Computed values

Crystal  Case  Theory  Remark  Result
Ru(10-10) [P6₃/mmc] on top of Cu₂MgSiSe₄(010) [Pmn2₁]  -  r2SCAN+rVV10 with HSE06 band edges  this method failed a lab check: a barrier's change between two metals on one substrate  n-type SBH 1.18 eV; p-type SBH 0.93 eV
Al₀.₂₅Ga₀.₇₅P–Al₀.₇₅Ga₀.₂₅P heterointerface (substrate: Al₀.₆₈₇₅Ga₀.₃₁₂₅P(001))  -  HSE06 + SOC  -  conduction-band offset (second layer minus the first layer) -0.286 eV; valence-band offset (first layer minus the second layer) 0.311 eV; computed band gap Eg of the first layer 2.217 eV; computed band gap Eg of the second layer 2.241 eV
interfacial F interstitial, TiSi(010) on Si(110)  at a coverage of 1.59 × 10¹⁴ atoms cm⁻²  r2SCAN  another sort of site lies lower; the contact is strongly strained; an idealized interface; this method failed its lab check  E_seg (from bulk Si) -1.76 eV; dopant energy at the interface relative to that in bulk TiSi -2.92 eV; dopant energy difference (TiSi interior minus Si interior) 1.16 eV
Cmcm V2B3(111) on R-3m Bi4Se3(0001)  -  r2SCAN+rVV10  -  work of separation per unit area 1.05 J m-2; shortest film–substrate distance 2.41 Å; junction contact potential 0.41 eV